Computed values

Compound; Symmetry; Method; Surface energy γ [J/m2]
rhombohedral InRu5Sc4(0001) surface; R-3m; r²SCAN; 2.02